Computed values

Task: estimate the LDA result for H substituting for O in CaCl2-type TiO2 (Pnnm) (under -1.5% of biaxial strain in the (100) plane, 12.5% H).
Answer: net magnetic moment of the simulation cell (spin only) 0.935 Bohr magnetons and largest atomic spin magnetic moment 0.401 Bohr magnetons

Q: What does LDA (VWN) give for a N dopant on an O site (site 4 of 4) in rhombohedral Zn3CdO4 (R3m, no. 160) (N doping level: 25%) (remark: doubtful)?
A: The net magnetic moment of the simulation cell (spin only) is 0.128 Bohr magnetons and the largest atomic spin magnetic moment is 0.051 Bohr magnetons.

Q: What does vdW-DF-cx give for a neutral Sb-on-S antisite in paraelectric SbSI (Pnma, no. 62) (24 atoms per supercell)?
A: The net magnetic moment of the simulation cell (spin only) is 0.998 Bohr magnetons and the largest atomic spin magnetic moment is 0.256 Bohr magnetons.

Q: What does r²SCAN give for a neutral Ga vacancy defect in cubic GaSb (32 atoms per supercell) (remark: doubtful)?
A: The net magnetic moment of the simulation cell (spin only) is 0.000 Bohr magnetons and the largest atomic spin magnetic moment is 0.000 Bohr magnetons.

Q: What does rev-vdW-DF2 give for a Nb dopant on a Mo site (next to 6 Se) in hexagonal MoSeTe (P-6m2, no. 187) (sublattice concentration 1/8) (remark: doubtful)?
A: The net magnetic moment of the simulation cell (spin only) is 0.231 Bohr magnetons and the largest atomic spin magnetic moment is 0.043 Bohr magnetons.

Task: estimate the LDA result for an Al dopant on a C site in buetschliite (CaK2C2O6) (Al doping level: 25%) (remark: doubtful).
Answer: net magnetic moment of the simulation cell (spin only) 0.000 Bohr magnetons and largest atomic spin magnetic moment 0.000 Bohr magnetons

Task: estimate the PBE result for a neutral P-on-S antisite (site 2 of 3) in orthorhombic TiP2S6 (Fdd2, no. 43) (36 atoms per supercell).
Answer: net magnetic moment of the simulation cell (spin only) 1 Bohr magnetons and largest atomic spin magnetic moment 0.577 Bohr magnetons

Task: estimate the LDA result for a Fe dopant on a Mo site in trigonal MoWS4 (P-3m1, no. 164) (sublattice concentration 1/8).
Answer: net magnetic moment of the simulation cell (spin only) 1.996 Bohr magnetons and largest atomic spin magnetic moment 1.636 Bohr magnetons

Task: estimate the LDA result for a neutral Y vacancy in YGaSe3 (P3m1) (35-atom cell) (remark: doubtful: the moment doesn't fit the electron count, so bands are partly filled on this k-mesh).
Answer: net magnetic moment of the simulation cell (spin only) 1.922 Bohr magnetons and largest atomic spin magnetic moment 0.261 Bohr magnetons

Q: What does HSE06 give for N substituting for O (next to 1 Cr and 2 Nb) in CrNbO4 (I-4m2) (25% N)?
A: The net magnetic moment of the simulation cell (spin only) is 2 Bohr magnetons and the largest atomic spin magnetic moment is 2.296 Bohr magnetons.

Task: estimate the HSE06 result for a Ga dopant on a Ge site (site 7 of 10) in trigonal Ge5Si (P3m1, no. 156) (Ga doping level: 2.5%) (remark: doubtful).
Answer: net magnetic moment of the simulation cell (spin only) 0.000 Bohr magnetons and largest atomic spin magnetic moment 0.000 Bohr magnetons

Task: estimate the HSEsol result for a C dopant on a N site (next to 3 Ga and 1 In) in rhombohedral Al2GaIn2N5 (R3m, no. 160) (sublattice concentration 1/15) (remark: doubtful).
Answer: net magnetic moment of the simulation cell (spin only) 0.000 Bohr magnetons and largest atomic spin magnetic moment 0.003 Bohr magnetons

Task: estimate the LDA result for a N dopant on an O site (site 3 of 10) in monoclinic VNb2TaO10 (Pm, no. 6) (N doping level: 5%) (remark: doubtful: the moment doesn't fit the electron count, so bands are partly filled on this k-mesh).
Answer: net magnetic moment of the simulation cell (spin only) 0.543 Bohr magnetons and largest atomic spin magnetic moment 0.207 Bohr magnetons

Task: estimate the PBEsol result for a Bi dopant on a Sn site (site 3 of 3) in trigonal SnSiC2 (P3m1, no. 156) (Bi doping level: 11.1%).
Answer: net magnetic moment of the simulation cell (spin only) 0.967 Bohr magnetons and largest atomic spin magnetic moment 0.232 Bohr magnetons

Task: estimate the PBE result for an Y dopant on a Hf site in cubic HfZn2O4 (Fd-3m, no. 227) (sublattice concentration 1/4) (remark: doubtful: the moment doesn't fit the electron count, so bands are partly filled on this k-mesh).
Answer: net magnetic moment of the simulation cell (spin only) 0.785 Bohr magnetons and largest atomic spin magnetic moment 0.083 Bohr magnetons

Task: estimate the PBEsol result for a Sn dopant on a Sb site in trigonal Ga3PAsSb (P3m1, no. 156) (sublattice concentration 1/4) (remark: doubtful: the moment doesn't fit the electron count, so bands are partly filled on this k-mesh).
Answer: net magnetic moment of the simulation cell (spin only) 0.567 Bohr magnetons and largest atomic spin magnetic moment 0.101 Bohr magnetons

Q: What does LDA give for a neutral Mg vacancy defect (4-fold site) in orthorhombic PtMg2O4 (Imma, no. 74) (28 atoms per supercell) (remark: doubtful: the moment doesn't fit the electron count, so bands are partly filled on this k-mesh)?
A: The net magnetic moment of the simulation cell (spin only) is 1.152 Bohr magnetons and the largest atomic spin magnetic moment is 0.280 Bohr magnetons.

Q: What does AM05 give for a C dopant on a N site (next to 3 In and 3 Sc) in rhombohedral InSc3N4 (R-3m, no. 166) (sublattice concentration 1/16) (remark: doubtful)?
A: The net magnetic moment of the simulation cell (spin only) is 0.151 Bohr magnetons and the largest atomic spin magnetic moment is 0.031 Bohr magnetons.

Q: What does PBEsol give for an In dopant on a Pb site in cotunnite-type PbF2 (sublattice concentration 1/8)?
A: The net magnetic moment of the simulation cell (spin only) is 0.999 Bohr magnetons and the largest atomic spin magnetic moment is 0.441 Bohr magnetons.

Task: estimate the r²SCAN result for a Cr dopant on a Ni site (site 3 of 3) in monoclinic Ni3Pd3Rb4S8 (C2, no. 5) (sublattice concentration 1/6).
Answer: net magnetic moment of the simulation cell (spin only) 4 Bohr magnetons and largest atomic spin magnetic moment 3.224 Bohr magnetons

Task: estimate the r²SCAN result for a Co dopant on a Cu site in delafossite InCuO2 (R-3m, no. 166) (sublattice concentration 1/7).
Answer: net magnetic moment of the simulation cell (spin only) 2.074 Bohr magnetons and largest atomic spin magnetic moment 2.061 Bohr magnetons

Task: estimate the PBE result for a Ga dopant on a Hg site in orthorhombic HgCuAgI4 (P222, no. 16) (sublattice concentration 1/4) (remark: doubtful).
Answer: net magnetic moment of the simulation cell (spin only) 0.500 Bohr magnetons and largest atomic spin magnetic moment 0.111 Bohr magnetons

Task: estimate the PBE+D3(BJ) result for Sb substituting for Si in Si2N2O (Cmc21) (1 in 12).
Answer: net magnetic moment of the simulation cell (spin only) 1 Bohr magnetons and largest atomic spin magnetic moment 0.183 Bohr magnetons

Q: What does PBE give for a P dopant on an O site (site 3 of 4) in monoclinic Ti2SrBaO6 (Cm, no. 8) (P doping level: 16.7%) (remark: doubtful: the moment doesn't fit the electron count, so bands are partly filled on this k-mesh)?
A: The net magnetic moment of the simulation cell (spin only) is 0.896 Bohr magnetons and the largest atomic spin magnetic moment is 0.257 Bohr magnetons.